compound; system; method; remark; lower limit of the base-10 logarithm of the rate of uptake on TiSi2(001) relative to that on SiO2 at 150 °C; lower limit of the base-10 logarithm of the rate of uptake on TiSi2(001) relative to that on SiO2 at 250 °C; lower limit of the base-10 logarithm of the rate of uptake on TiSi2(001) relative to that on SiO2 at 350 °C; log10 of the TiSi2(001)/SiO2 uptake rate ratio, upper limit, at 150 °C; log10 of the TiSi2(001)/SiO2 uptake rate ratio, upper limit, at 250 °C; log10 of the TiSi2(001)/SiO2 uptake rate ratio, upper limit, at 350 °C
clean (001) surface of C54-phase TiSi2 compared with an amorphous SiO2 surface bearing 4.1 OH/nm²; initial uptake of (benzene)(1,3-cyclohexadiene)ruthenium with no inhibitor, precursor at 10 Pa; transition-state theory on r2SCAN+rVV10 (no better than guessing on published processes); "this method missed its lab check on sticking probabilities; first steps on ideal surfaces, not a film's selectivity; one patch of a glass that a learned potential made; the limits are for a further step that takes 1 s or no time; the slab has a lower form; this approach missed its lab check on selectivity; uptake on SiO2 may be too low; uptake on TiSi2(001) may be too high"; 1.6; 2.3; 2.8; 4.2; 7.1; 9.0